Calculated properties

Calculations on Ti2RhIr in Fm-3m with r²SCAN yield a wavelength (dip in reflectance) of 660 nm and a reflectance (dip in reflectance) of 39 %.
Calculations on BiBrCl₂ in Cm with r2SCAN+rVV10 yield a calculated band gap of 3.30 eV.